Calculated properties

rev-vdW-DF2 run on HfSnS₃Se (space group Cm), +2% (001) biaxial strain, out-of-plane dimension fixed finished: strain energy per atom = 5.873 meV per atom, average in-plane stress (σxx + σyy)/2 (tensile > 0) = 1.876 GPa
optB88-vdW run on Ge₅Si₃ (space group Cm), (001) in-plane biaxial strain of +2% finished: strain energy per atom = 7.969 meV per atom, average in-plane stress (σxx + σyy)/2 (tensile > 0) = 2.722 GPa
MACE-MPA-0 (machine-learned potential) run on Ag₂In (space group Cm), (001) in-plane biaxial strain of -2.4% finished: strain energy per atom = 4.935 meV per atom, average in-plane stress (σxx + σyy)/2 (tensile > 0) = -1.736 GPa
PBE run on BaSnF₆ (space group R3̄), (0001) in-plane biaxial strain of +0.75% finished: strain energy per atom = 0.669 meV per atom, average in-plane stress (σxx + σyy)/2 (tensile > 0) = 0.654 GPa
PET-MAD-S 1.6 (machine-learned potential) run on BaSrZr₂O₆ (space group P4/mmm), (001) in-plane biaxial strain of +1.5% finished: strain energy per atom = 7.053 meV per atom, average in-plane stress (σxx + σyy)/2 (tensile > 0) = 4.997 GPa
MACE-MPA-0 (machine-learned potential) run on corundum-type Ti₂O₃, (101̄0) in-plane biaxial strain of -0.5% finished: strain energy per atom = 0.311 meV per atom, average in-plane stress (σxx + σyy)/2 (tensile > 0) = -0.958 GPa
PET-OMat-S+D3(BJ) (machine-learned potential) run on ScInN₂ (space group P4/mmm), +1.5% strain along [001], no Poisson relaxation finished: strain energy per atom = 2.346 meV per atom, σ (uniaxial, tension positive) = 4.096 GPa
PET-OMAD-S (machine-learned potential) run on SbBN₂ (space group R3m), -2.4% (0001) biaxial strain, out-of-plane dimension fixed finished: strain energy per atom = 21.61 meV per atom, average in-plane stress (σxx + σyy)/2 (tensile > 0) = -14.36 GPa
MACE-MPA-0 (machine-learned potential) run on Pt₂GeSi (space group Pmc2₁), -0.75% [010] uniaxial strain finished: strain energy per atom = 0.394 meV per atom, σ (uniaxial, tension positive) = -1.025 GPa
PBEsol run on HgCd₃S₂Se₂ (space group P3m1), (0001) in-plane biaxial strain of +1% finished: strain energy per atom = 1.268 meV per atom, average in-plane stress (σxx + σyy)/2 (tensile > 0) = 0.879 GPa
PBEsol run on NaTi2CAs (space group P4mm), -3.6% uniaxial strain along [100], other dimensions held finished: strain energy per atom = 11.98 meV per atom, σ (uniaxial, tension positive) = -5.505 GPa
PET-OMat-S (machine-learned potential) run on Na₃CuO₂ (space group Ibam), -2.4% (001) biaxial strain, out-of-plane dimension fixed finished: strain energy per atom = 7.061 meV per atom, average in-plane stress (σxx + σyy)/2 (tensile > 0) = -3.552 GPa
PET-MAD-S 1.6+D3(BJ) (machine-learned potential) run on HfSeS (space group P-3m1), +3% biaxial strain in the (0001) plane finished: strain energy per atom = 18.68 meV per atom, average in-plane stress (σxx + σyy)/2 (tensile > 0) = 4.038 GPa
MACE-MPA-0 (machine-learned potential) run on GeSi6C6Sn (space group R3m), +2% uniaxial strain along [11-20], other dimensions held finished: strain energy per atom = 4.103 meV per atom, σ (uniaxial, tension positive) = 5.150 GPa
PET-OMat-S+D3(BJ) (machine-learned potential) run on MoWS4 (space group P-6m2), -1% biaxial strain in the (0001) plane finished: strain energy per atom = 3.144 meV per atom, average in-plane stress (σxx + σyy)/2 (tensile > 0) = -2.871 GPa
PET-OMat-S+D3(BJ) (machine-learned potential) run on WMo3S8 (space group P-6m2), -0.75% uniaxial strain along [11-20] finished: strain energy per atom = 0.716 meV per atom, σ (uniaxial, tension positive) = -1.676 GPa
PBEsol run on In₃GaP₃As (space group R3m), +2% (0001) biaxial strain, out-of-plane dimension fixed finished: strain energy per atom = 9.059 meV per atom, average in-plane stress (σxx + σyy)/2 (tensile > 0) = 2.861 GPa
PET-OMat-S+D3(BJ) (machine-learned potential) run on layered perovskite Li₂La₂Ti₃O₁₀, (110) in-plane biaxial strain of +1.5% finished: strain energy per atom = 3.454 meV per atom, average in-plane stress (σxx + σyy)/2 (tensile > 0) = 3.183 GPa
AM05 run on 2H-CuGaO2 (space group P63/mmc), +1.6% biaxial strain in the (0001) plane, other dimensions held finished: strain energy per atom = 5.409 meV per atom, average in-plane stress (σxx + σyy)/2 (tensile > 0) = 4.633 GPa
optB88-vdW run on PtS2 (space group P-3m1), +3% uniaxial strain along [1-100], other dimensions held finished: strain energy per atom = 10.41 meV per atom, σ (uniaxial, tension positive) = 5.796 GPa
optB88-vdW run on Hg₃SeTe₂ (space group P3m1), -2.4% [0001] uniaxial strain finished: strain energy per atom = 2.786 meV per atom, σ (uniaxial, tension positive) = -1.051 GPa
PET-MAD-S 1.6+D3(BJ) (machine-learned potential) run on W₂Mo₂S₅Se₃ (space group Cm), [001], [010] shear strain component = +2.25% finished: strain energy per atom = 2.587 meV per atom, shear component of the stress tensor = 1.908 GPa
RPBE run on SnPtS₂Se₂, two-dimensional structure, biaxially strained in plane by -1.2% (remark: doubtful: it includes the strain energy of another functional's geometry) finished: strain energy per atom = 8.348 meV per atom
PBE run on PdRuFe₄ (space group Cmme), +2.4% (001) biaxial strain, out-of-plane dimension fixed (remark: doubtful) finished: strain energy per atom = 18.08 meV per atom